First-principles data

monoclinic Zn<sub>6</sub>SSe<sub>5</sub> (space group Cm) by GLLB-SC => theoretical minimum direct energy gap 2.253 eV
orthorhombic TiNbSiGe (space group Pmmn) by BLYP => density of states within about 0.4 eV of the Fermi energy 0.513 states/eV per atom
MgZnCl4 (space group C2/m), sheet, 1 layer by HSE06@PBE => ionisation energy 9.0 eV
orthorhombic MgSn<sub>3</sub>O<sub>4</sub> (space group Pmm2), 2D sheet, 1 layer by MACE-MPA-0+D3(BJ) (machine-learned potential) => energy of cleavage 0.6 J m-2
hexagonal MnCoGe<sub>2</sub> (space group P6/mmm) by MACE-MPA-0 (machine-learned potential) => C44 71.74 GPa, Poisson's ratio (Voigt–Reuss–Hill average) 0.256, polycrystalline P-wave velocity 5.616 km s⁻¹, polycrystalline transverse sound velocity 3.215 km s⁻¹, Debye temperature derived from elastic moduli 437.3 K
tetragonal AlGa<sub>3</sub>P<sub>4</sub> (space group P-42m), point defect Si<sub>Ga</sub> (site 1 of 2), under +2.4% of biaxial strain in the (001) plane, 16.7% Si by DFT (PBEsol) => lattice parameter a 5.576 Å, length of lattice vector c 5.234 Å, avg. dopant–NN distance (4 neighbors) 2.324 Å, lattice volume change on a per-atom basis -1.596 %
orthorhombic Ni<sub>12</sub>Al<sub>2</sub>BiSb (space group Fmm2) by DFT (PBEsol) => average nearest-neighbor distance around Sb (CN = 12) 2.577 Å
tetragonal Hf<sub>3</sub>TiC<sub>2</sub>N<sub>2</sub> (space group P4mm), (110) surface plane, 9.1 Å film by PET-OMAD-S (machine-learned potential) => E<sub>surf</sub> 1.5 J m-2
monoclinic HfTi<sub>3</sub>Si<sub>4</sub> (space group Pm) by DFT (PBEsol) => density of states within about 0.4 eV of the Fermi energy 0.380 states/eV per atom
rock salt ScBi, (001) surface plane, 12.0 Å film by DFT (PBE) (remark: doubtful: it includes the strain energy of another functional's geometry) => E<sub>surf</sub> 0.4 J m-2
tetragonal ZrCuSiAs (space group P4/nmm), (100) surface plane, 5.5 Å film by PET-OMAD-S (machine-learned potential) => E<sub>surf</sub> 1.8 J m-2
triclinic HfZrTi<sub>2</sub>O<sub>8</sub> (space group P-1) by DFT (PBEsol) => ρ 5.975 g/cm^3, average nearest-neighbor distance 1.968 Å, lattice parameter a 4.738 Å, cell length b 5.603 Å, length of lattice vector c 5.619 Å, average nearest-neighbor distance around Ti (CN = 6) 1.972 Å